compound & symmetry & theory & remark & formation enthalpy [eV/atom] \\
\hline
In3Al2Sb3P2 & C2/m & r²SCAN & doubtful: it includes the strain energy of another functional's geometry & -0.1 \\